DFT results

When Bi2GaInBa2 (Pm, #6) is calculated with DFT-r2SCAN, the energy relative to the composition-weighted average of BaGaBi and BaInBi in their P3m1 forms is 5.589 meV per atom.